Simulation summary

At the LAK on r2SCAN geometries level, an H atom (neighbours Zn at 1.55 Å (which has 2 O); nearest O at 2.78 and 2.85 Å) at interstitial H (charge -1; as H on metal; nearest metals Zn at 1.6 Å, In at 2.5 Å, Zn at 2.7 Å, Zn at 3.0 Å and In at 3.1 Å) in low-density a-InGaZnO$_4$ (ρ = 4.75 g/cm³) (remark: such values missed their lab check, which had only other elements; a learned potential made the glass; usually not the lowest form at this charge; includes a lasting rearrangement of the glass) shows a ²H quadrupole coupling constant C_Q of 0.076 MHz and a η (EFG) of 0.07.
According to r2SCAN+rVV10, the reaction PhSH → S* + C6H5* + H* (in which further bonds part too; PhSH = benzenethiol) on bare (0001) face of ruthenium (supercell area of 1.01 nm²) (remark: not checked against measurements; other bonds change too) has an E(adsorbed products) − E(separated reactants) of -5.66 eV.